Simulation summary

Within DFT (PBEsol), monoclinic Pb3SSeTe [No. 11] is found to have a bulk modulus B of 13 GPa. Within DFT (PBEsol), orthorhombic YPt2Ge [No. 62] is found to have a bulk modulus B of 156 GPa. Within DFT (PBEsol), TiV3C2P2 [P3m1] is found to have a bulk modulus B of 233 GPa. tetragonal ordered Cd0.25Hg0.75Te [No. 121] was studied in PET-MAD-S 1.6 (machine-learned potential), where its bulk modulus B equals 38 GPa. CsRbAu2O2 [Immm] was studied in DFT (r2SCAN), where its bulk modulus B equals 28 GPa. Within MACE-MPA-0 (machine-learned potential), orthorhombic ordered Mg0.75Zn0.25Ga [No. 71] is found to have a bulk modulus B of 45 GPa. Within DFT (PBEsol), Zr2TiSi2 [P4/mbm] is found to have a bulk modulus B of 147 GPa. monoclinic ordered MoAs0.25P0.75 [No. 6] was studied in DFT (r2SCAN), where its bulk modulus B equals 194 GPa. chalcopyrite zinc tin arsenide was studied in SOGGA11, where its bulk modulus B equals 62 GPa. cubic VCrMnSi [No. 216] was studied in DFT (PBEsol), where its bulk modulus B equals 221 GPa. tetragonal ScPd7Ge2 [No. 139] was studied in DFT (PBEsol), where its bulk modulus B equals 166 GPa. rhombohedral Mg2Pd3Sn2 [No. 160] was studied in PET-OMat-S (machine-learned potential), where its bulk modulus B equals 89 GPa. Within DFT (PBEsol), orthorhombic Ba3Sr2Pt [No. 71] is found to have a bulk modulus B of 14 GPa. Within SevenNet-l3i5 (machine-learned potential), tetragonal Cr5MoGe2 [No. 115] is found to have a bulk modulus B of 226 GPa. Within GFN1-xTB (tight binding), rhombohedral ordered In0.6Ga0.4N [No. 160] is found to have a bulk modulus B of 84 GPa. Within DFT (PBEsol), trigonal Y2ScN3 [No. 164] is found to have a bulk modulus B of 182 GPa. Within DFT (r2SCAN), monoclinic lanthanum yttrium oxide (LaYO3) [No. 12] is found to have a bulk modulus B of 131 GPa. Within MACE-MPA-0 (machine-learned potential), tetragonal Mg2Hg4MnZnTe8 [No. 121] is found to have a bulk modulus B of 37 GPa. RhCo2NiAl4 [R-3m] was studied in MACE-MPA-0 (machine-learned potential), where its bulk modulus B equals 185 GPa. tetragonal Zr4N5 [No. 87] was studied in MACE-MPA-0 (machine-learned potential), where its bulk modulus B equals 182 GPa. cubic PdSn2 [No. 225] was studied in PET-MAD-S 1.6 (machine-learned potential), where its bulk modulus B equals 80 GPa. Within DFT (PBEsol), monoclinic Sr5N2S2 [No. 12] is found to have a bulk modulus B of 53 GPa. rhombohedral RuNi4Si10 [No. 166] was studied in DFT (r2SCAN), where its bulk modulus B equals 165 GPa. MgBeCdSe3 [Cc] was studied in SevenNet-l3i5 (machine-learned potential), where its bulk modulus B equals 53 GPa.